r2SCAN+rVV10 run on PaOBr3 [C2/m, monoclinic], temp. 300 K finished: median speed (heat carriers along the worst direction) = 0.81 km/s, median lifetime (heat carriers along the worst direction) = 6.5 ps